First-principles data

compound & space group & system & theory & remark & result \\
\hline
CTe₂ & #60 & at 1.5 GPa & TASK & - & hole conductivity effective mass (directional harmonic mean) 0.295 m₀ \\
PbB2S4 & I422 & - & r2SCAN & doubtful & hole conductivity effective mass (directional harmonic mean) 0.581 m₀ \\
Sn₃Si₂GeN₈ & #8 & at 10 GPa & PBEsol & - & hole conductivity effective mass (directional harmonic mean) 0.699 m₀ \\
monoclinic Y₂O₃ & - & - & MS1 & - & hole conductivity effective mass (directional harmonic mean) 1.318 m₀ \\
Cd₂Zr₃O₈ & #12 & +0.5% biaxial strain in the (010) plane & PBEsol & doubtful & hole conductivity effective mass (directional harmonic mean) 1.756 m₀ \\
Cd₂GeTe₄ & #121 & - & PBEsol & - & hole conductivity effective mass (directional harmonic mean) 0.213 m₀; Hill-averaged shear modulus G_H 11.60 GPa; aggregate Young's modulus Y (VRH) 30.13 GPa; elastic stiffness c11 38.94 GPa; elastic stiffness c12 12.81 GPa \\
KCdCO₃H & #187 & on the lattice of KCdCO3F & r2SCAN & - & hole conductivity effective mass (directional harmonic mean) 1.445 m₀ \\
C₆H₃I₃ & #19 & - & optB86b-vdW & doubtful & hole conductivity effective mass (directional harmonic mean) 1.908 m₀ \\
Au₂TiF₆ & #162 & - & r2SCAN & doubtful & hole conductivity effective mass (directional harmonic mean) 2.767 m₀ \\
C₁₀H₁₂N₂ & #14 & at 2 GPa & rVV10 & - & hole conductivity effective mass (directional harmonic mean) 1.565 m₀ \\
C₁₄H₄Br₁₀ & #2 & at 1 GPa & rVV10 & - & hole conductivity effective mass (directional harmonic mean) 2.252 m₀ \\
MgBe₃Se₄ & #215 & - & TASK & - & hole conductivity effective mass (directional harmonic mean) 0.499 m₀ \\
double perovskite MgLa₂GeO₆ & - & -1% biaxial strain in the (0001) plane & PBEsol & doubtful & hole conductivity effective mass (directional harmonic mean) 1.654 m₀ \\
C₂₈H₂₂O₂S₄ & #14 & at 1 GPa & r2SCAN+rVV10 & - & hole conductivity effective mass (directional harmonic mean) 1.344 m₀ \\
Na₂ZnSnS₄ & #121 & - & AK13 & doubtful & hole conductivity effective mass (directional harmonic mean) 2.415 m₀ \\
Cs₂Hg₂Br₂I₃Cl & #6 & -0.8% uniaxial strain along [001] & PBEsol & doubtful & hole conductivity effective mass (directional harmonic mean) 1.791 m₀ \\
Mg2Cd2HgTe5 & Cm & - & LDA & - & hole conductivity effective mass (directional harmonic mean) 0.218 m₀ \\
Ge₄SF₆ & #146 & - & vdW-DF-C09 & - & hole conductivity effective mass (directional harmonic mean) 1.105 m₀ \\
Cs₃AsO₂S₂ & #44 & - & vdW-DF3-opt1 & doubtful & hole conductivity effective mass (directional harmonic mean) 1.551 m₀ \\
C₁₁H₁₇NO₃ & #1 & - & HSE06+D3 & doubtful & hole conductivity effective mass (directional harmonic mean) 5.911 m₀ \\
Ba₅Hf₄O₁₃ & #139 & - & r2SCAN & doubtful & hole conductivity effective mass (directional harmonic mean) 1.500 m₀ \\
Hf2GeSiO8 & P-4m2 & +1% biaxial strain in the (001) plane & LDA & - & hole conductivity effective mass (directional harmonic mean) 3.140 m₀ \\
PbAs2O6 & P-31m & at 7.5 GPa & LDA & - & hole conductivity effective mass (directional harmonic mean) 0.605 m₀ \\
Cs₂TeAt₆ & #139 & - & HSE06 & doubtful & hole conductivity effective mass (directional harmonic mean) 0.744 m₀ \\
C₆H₅ClN₂ & #2 & - & optB88-vdW & doubtful & hole conductivity effective mass (directional harmonic mean) 4.105 m₀ \\
HfTiMo2O10 & P-1 & +2.4% uniaxial strain along [001] & HSE06 & doubtful & hole conductivity effective mass (directional harmonic mean) 5.663 m₀ \\
CsRbAgBi & #38 & - & PBEsol & - & hole conductivity effective mass (directional harmonic mean) 3.339 m₀; Hill-averaged shear modulus G_H 5.51 GPa; aggregate Young's modulus Y (VRH) 14.66 GPa; energy difference ΔE with respect to the P21/m phase 7.16 meV/atom; ν_VRH 0.329 \\
C₄H₁₀N₂O₄ & #19 & -1.5% biaxial strain in the (001) plane, other dimensions held & rVV10 & - & hole conductivity effective mass (directional harmonic mean) 4.369 m₀; total energy per atom referenced to zero strain 0.863 meV/atom; mean in-plane stress σ_∥ (positive = tensile) -1.214 GPa \\
CO₂ & #62 & - & PBEsol & - & hole conductivity effective mass (directional harmonic mean) 3.708 m₀ \\
HfZrN₂O & #107 & - & LDA+U & doubtful & hole conductivity effective mass (directional harmonic mean) 0.570 m₀ \\
Rb₃K₂LiAs₂ & #166 & on the lattice of Rb3K2LiSb2 & r2SCAN & doubtful & hole conductivity effective mass (directional harmonic mean) 4.146 m₀ \\
Ba₂ScBiO₆ & #148 & - & WC & doubtful & hole conductivity effective mass (directional harmonic mean) 1.174 m₀ \\